Simulation summary

r²SCAN run on Y2CoZnC (P4/mmm) (remark: With all its spins parallel, the crystal lies 50 meV per spin above this order in r2SCAN, which is far less than in the model. So its spins don't follow the model, and none of these values can be relied on) finished: mean atomic spin moment of cobalt including its induced spin density = 0.85 μB
r²SCAN run on barium titanium molybdenum oxide (Ba3TiMo2O9) (C2, No. 5) finished: mean atomic spin moment of molybdenum including its induced spin density = 1.55 μB
r²SCAN+U run on O3-CrKO2 finished: mean atomic spin moment of chromium including its induced spin density = 3 μB
r²SCAN+U run on KNiPO4·H2O (Pmn21, No. 31) finished: mean atomic spin moment of nickel including its induced spin density = 2 μB